Computed values

Calculations on ordered W0.875Mo0.125 (Im-3m) with DFT (r2SCAN) yield a formation energy of 0.0 eV per atom.